compound  space group  system  method  volume [Å3/atom]
MgPbSSe  Pm  P = 4 GPa  rev-vdW-DF2  22.9